DFT results

[r²SCAN] tetragonal Ba2CaSr (110) in P4mm, No. 99, 10.1 Å film: DOS within ~0.2 eV of E_F = 1.379 states/eV per atom
[MVS] YGe in I41/amd, (001) surface, 16.0 Å film: DOS within ~0.2 eV of E_F = 0.667 states/eV per atom
[r²SCAN] tetragonal Au3BiMg2 (101) in P4/mmm, No. 123, 15.8 Å film: DOS within ~0.2 eV of E_F = 0.370 states/eV per atom
[HSE06] rhombohedral CrN4Ti2Zr (11-20) in R3m, No. 160, 7.6 Å film: DOS within ~0.2 eV of E_F = 0.245 states/eV per atom, DOS spin polarization near E_F = 4.05 %
[r²SCAN] NbTaVW, (110) thin film, about 11 Å thick, with Hf for the outermost Nb: DOS within ~0.2 eV of E_F = 1.294 states/eV per atom
[r²SCAN] Y2PdAs2 in P63mc, (10-10) surface, 7.4 Å film (remark: doubtful): DOS within ~0.2 eV of E_F = 0.366 states/eV per atom
[OFR2] tetragonal In3LaY2 in P4/mmm, No. 123: DOS within ~0.2 eV of E_F = 0.536 states/eV per atom
[HISS] tetragonal CaFeMnSi2 (100) in I-4m2, No. 119, 3.8 Å film (remark: doubtful): DOS within ~0.2 eV of E_F = 0.277 states/eV per atom, DOS spin polarization near E_F = 33.60 %
[HSE06] monoclinic Ag2Ba4Pt in C2/m, No. 12: DOS within ~0.2 eV of E_F = 0.492 states/eV per atom
[TM] CoNiCu2 in R-3m, (11-20) surface, 7.4 Å film: DOS within ~0.2 eV of E_F = 0.754 states/eV per atom, DOS spin polarization near E_F = -47.77 %, largest on-site spin moment = 1.894 Bohr magnetons
[r2SCAN+SOC] rhombohedral Au2CuZn4 in R-3m, No. 166: DOS within ~0.2 eV of E_F = 0.260 states/eV per atom
[HSE06] tetragonal Co2Ge2Lu (100) in I4/mmm, No. 139, 5.8 Å film: DOS within ~0.2 eV of E_F = 0.429 states/eV per atom
[HSE12] tetragonal CoGaMn (100) in I4mm, No. 107, 7.4 Å film: DOS within ~0.2 eV of E_F = 0.227 states/eV per atom, DOS spin polarization near E_F = -8.84 %, largest on-site spin moment = 4.255 Bohr magnetons
[SOGGA] Au4CuGa, (010) film, about 11 Å thick ({001} on the underlying tetragonal axes): DOS within ~0.2 eV of E_F = 0.358 states/eV per atom
[HSE12s] monoclinic Au5Hf (100) in C2/m, No. 12, 13.2 Å film: DOS within ~0.2 eV of E_F = 0.376 states/eV per atom
[r2SCAN+rVV10] tetragonal Co5GeSi4 in P4/m, No. 83: DOS within ~0.2 eV of E_F = 0.620 states/eV per atom